Simulation summary

r2SCAN+rVV10 gives the (COS)(CO2)7 (12-32) surface (#146) a surface formation energy of 0.1 J m⁻².
r2SCAN meta-GGA gives the (112) surface of Zr2VMnGe2 (P-4m2) a surface formation energy of 1.9 J m⁻².